Formula	Symmetry	Case	Functional	Remark	Result
ordered Hf₀.₅Zr₀.₅O₂	Pc	pair made of lanthanum on the hafnium site and a hydrogen interstitial, polar orthorhombic phase, Hf and Zr in alternate (001) planes, charge +1, spin 1/2, about C1 symmetry, nucleus: O with 1 O at 2.07 Å, 1 Hf at 2.09 Å, 1 Zr at 2.11 Å and 1 La at 2.31 Å, with the most spin	PBEsol on HSE06 geometries	a lower, rearranged state exists	¹⁷O isotropic hyperfine coupling constant -38.5 MHz; ¹⁷O dipolar hyperfine coupling T (A∥ = a_iso + 2T) -69.3 MHz; ¹⁷O quadrupole coupling constant -6.66 MHz; Voronoi spin population of the atom 0.432 electrons
IrAl	Pm-3m	Mn migration by the vacancy mechanism, on Ir's site, paired with a vacancy of Ir	RPBE on r2SCAN geometries	not checked against measurements; an upper bound; activation energies built on it missed their lab check	Em (3D) 4.28 eV; peak energy of the highest impurity–vacancy exchange step, measured from the most strongly bound impurity–vacancy pair 2.61 eV
CH3CH(CH3)CH(CH3)CH3 adsorbed on Al/Ru-terminated RuAl(110)	-	-	detailed balance with unit sticking on r2SCAN+rVV10//rev-vdW-DF2	the same calculation in rev-vdW-DF2 missed its lab check on binding energies; the slab's lower magnetic state isn't used	log10 k_des (s⁻¹) at 200 °C 7.3; log10 k_des (s⁻¹) at 300 °C 8.9; log10 k_des (s⁻¹) at 400 °C 9.9
dissociation of adsorbed NiCl₂ into adsorbed NiCl and Cl on the I-covered, Si-terminated NiSi₂(111) surface (6.1 I nm⁻²)	-	in-plane cell area 1.15 nm²	harmonic transition-state theory on r2SCAN+rVV10//rev-vdW-DF2	the same calculation in rev-vdW-DF2 missed its lab check on clean surfaces' barriers; an adsorbed state may be short-lived; further bonds break past the saddle	300 °C reverse rate constant per site at unit coverages, log10(k/s⁻¹) 8.8
amorphous InGaZnO4 with 6.9 OH per nm²	-	reaction O-H* + In(NMe2)3 → O-In(NMe2)2* + HNMe2 (first ligand exchange), 1.16 nm² cell	HSE06-D3(BJ)//r2SCAN+rVV10	r2SCAN+rVV10 missed its lab check on barriers; a barrierless path may exist; a higher saddle may lie on the way; a lower path may exist; one patch of a glass that a learned potential made; the path ends above the lowest product, and the step's own rise may be far lower	overall barrier for reaction and desorption, taken as the largest uphill energy difference from any earlier to any later state 1.34 eV
substrate-free graphene	-	one impact of a neutral 25 eV Kr atom, at normal incidence, lateral offsets 1.10 Å and 1.11 Å from two C atoms at the top, surface at 0 K, at F_max on the projectile	r2SCAN molecular dynamics	one trajectory, not a mean	force felt by the impacting particle 22.0 eV/Å; distance from the impinging particle to its closest carbon neighbor 2.06 Å; projectile depth coordinate measured from the host's highest atom (positive into the solid) -1.29 Å; projectile KE 8.68 eV
Ti2CN	I41/amd	Fe on N's site, an ordered alloy	PBEsol on r2SCAN geometries	not checked against measurements	E_sol(Fe) vs. bulk Fe and N₂ 6.68 eV
OH-terminated α-cristobalite SiO₂(101) with 4.9 OH nm⁻² as single silanols	-	reaction O-BMe2* + NH3 → O-BMe(NH2)* + CH4 (co-reactant's ligand exchange; following O-H* + BMe3 → O-BMe2* + CH4; the grafted B is bonded to one O of the surface), in-plane supercell area of 1.63 nm²	transition-state theory on HSE06-D3(BJ)//r2SCAN+rVV10 with a CCSD(T) cluster correction	r2SCAN+rVV10 missed its lab check on barriers	log10 of the barrier-crossing rate in s⁻¹ per vacant site from the gas phase at 100 °C and 1 Torr -12.4; log10 of the barrier-crossing rate in s⁻¹ per vacant site from the gas phase at 200 °C and 1 Torr -9.9; log10 of the barrier-crossing rate in s⁻¹ per vacant site from the gas phase at 300 °C and 1 Torr -8.3; log10 of the barrier-crossing rate in s⁻¹ per vacant site from the gas phase at 400 °C and 1 Torr -7.2; log10 surface reaction rate constant (s⁻¹, from the adsorbed state, 100 °C) -12.1; log10 surface reaction rate constant (s⁻¹, from the adsorbed state, 200 °C) -7.1
O vacancy with 2 added F near the a-HfO₂/a-SiO₂ interface (model 2)	-	in the amorphous HfO₂, 1.0 Å away from interface 1	r2SCAN meta-GGA	one site in one model; shallow levels aren't counted	only stable charge state within the gap of amorphous HfO₂ 0.00 e
the reaction CHCNH* → CHCN* + H* on Co/Si-terminated CoSi2(110)	-	-	rev-vdW-DF2	-	nitrogen-hydrogen distance in the activated complex (bond being broken) 1.45 Å; magnitude of the imaginary vibrational wavenumber at the saddle point, slab kept rigid 1159 cm⁻¹; net Bader charge on the adsorbate in the activated complex -1.77 e; zero-point energy correction to the forward activation energy -0.21 eV
aqueous cleavage of the Si-C bond of SiF3-C≡CH (a cluster model of a low-k film, as made or after a plasma) by OH⁻	-	3 additional explicit water molecules, 1 M etchant, associative mechanism	ωB97M-V/SMD//B3LYP-D4	this method missed its lab check; no saddle was found, so a constrained structure stands in for it	free energy of TS1 (Si–O formation with H transfer) relative to the isolated reactants at 25 °C 34.0 kJ mol⁻¹
2nd intermediate of water cleaving the Ge–O bond of Ge(OH)₃–OGe(OH)₃ (cluster model, GeO₂) in aqueous solution	-	4 further explicit waters, in pure water, associative path; at this point: adduct	B3LYP-D4/C-PCM	-	Ge–O(leaving group) distance 1.956 Å
CH₃CCHCCH(ads) → CH₂CCHCCH(ads) + H(ads) on Al-terminated NiAl(100)	-	-	rev-vdW-DF2	-	carbon-hydrogen distance in the activated complex (bond being broken) 1.66 Å; magnitude of the imaginary vibrational wavenumber at the saddle point, slab kept rigid 869 cm⁻¹; net Bader charge on the adsorbate in the activated complex -3.55 e; zero-point energy correction to the forward activation energy -0.16 eV
missing O atom near the interface of amorphous ZrO₂ with amorphous SiO₂	-	1.4 Å from interface 2 in a-SiO₂, coordinated by 2 Si and 1 Zr	r2SCAN meta-GGA	one site in one model; the same calculation in HSE06 missed its lab check	spacing of the (q/q−1) and (q+1/q) charge transition levels, U_eff = ε(q/q−1) − ε(q+1/q), at q = +1 -0.95 eV
wurtzite GaN co-doped with Ca (8.33% of cation sites) and Zr (8.33% of cation sites)	-	(0001) epitaxial film, biaxial strain of 0%, alloy modelled by one Ga₄₀Ca₄Zr₄N₄₈ SQS, spatially uniform P reversal passing through hexagonal BN-like layers	r2SCAN+rVV10	-	transition-state volume per cation 23.15 Å³; axial ratio c/a at the transition state 1.535; calculated band gap Eg (at the transition state) 1.94 eV
the aqueous cleavage of the Si-H bond of Si(SiH3)3-H (a cluster model of silicon) by HF	-	1 further explicit water, etchant at 1 mol/L, direct path with no adduct	r2SCAN-D4/SMD//B3LYP-D4	this method missed its lab check	activation free energy at 25 °C (largest rise from the reactants or any earlier minimum) 139.0 kJ mol⁻¹; log10 of the Eyring rate constant per bond (s⁻¹) at 25 °C and 1 M etchant -11.6
•As≡Ga3 center near the interface of HfO₂ on GaAs(110)	-	1.2 Å into the GaAs from interface 2, the lower (110) face of GaAs against HfO2, total charge 0, reaction: As• + HF → As-F + H	HSE06 hybrid DFT	one path at one site in one model; the dangling bond's spin starts on another atom; the released atom ends up bonded, not free; an end point may not be fully relaxed; the path dips below its start; the reactants have a lower arrangement; not checked against measurements	initial-state energy relative to the isolated neutral dangling bond and gas-phase HF 0.38 eV
clean GaAs(001)-c(4×4)β	-	reaction AsH2C(CH3)3(g) → AsHC(CH3)3* + H* (dissociative adsorption) at the two atoms of one dimer (bare As and bare As), the dimer is the middle one of its block, 1.28 nm² cell	HSE06-D3(BJ)//r2SCAN+rVV10	not checked against measurements	adsorption energy prior to reaction, negative for binding -0.72 eV; energy of the product at the best site found, relative to the separated reactants -0.96 eV
transition state of the gas-phase protolysis Rh(EtCp)(CO)2 + HCl → RhCl(CO)2 + EtCpH	-	singlet path; EtCpH: 1-ethylcyclopentadiene	ωB97X-D3(BJ)	-	magnitude of the imaginary wavenumber 1061 cm⁻¹; q_Hirshfeld (first reactant fragment) 0.40 e
aqueous-phase scission of the Si-O linkage by H₃PO₄ in the Si(CH₃)(OH)₂-OSiH₃ cluster representing a low-κ SiCOH dielectric	-	no additional explicit waters, 1 M etchant, direct pathway without adduct formation	r2SCAN-D4/SMD//B3LYP-D4	this method missed its lab check	activation free energy at 25 °C (largest rise from the reactants or any earlier minimum) 97.7 kJ mol⁻¹; log10 of the Eyring rate constant per bond (s⁻¹) at 25 °C and 1 M etchant -4.3
the gas-phase ligand exchange SiHCl2CH3 + Al(CH3)3 → SiCl2(CH3)2 + AlH(CH3)2	-	-	ωB97M-V//ωB97X-D3(BJ)	not checked against measurements	ΔH‡ (298 K, singlet path, vs. separated reactants) 81.9 kJ mol⁻¹
Co	Fm3̄m	under (111)[1̄1̄2] shear, all other stress components relaxed	RPBE	past the first instability in PBEsol	shear stress (true) at 38.5% applied shear strain 14.2 GPa
zinc-blende SiGe	F-43m	P on Si's site next to a vacancy of Ge, an ordered alloy, net spin 1 μB at charge 0 and 0 μB at charge -1	r2SCAN meta-GGA	the same atoms are lower as another defect; such energies were too low in their lab check	vertical emission energy for recombination of a conduction band electron with the defect in charge state 0 0.21 eV; optical ionization energy (vertical) for hole detrapping from charge 0 0.56 eV
monoclinic Ga₂O₃	-	pair made of indium on the gallium site and a native oxygen interstitial, lowest formation energy configuration for each q	DD-r2SCAN	the pair may not be bound; not checked against measurements	relaxation volume (charge state +1, electron reservoir at the VBM) 16.2 Å³; V_rel (q = +1, EF = CBM) 23.4 Å³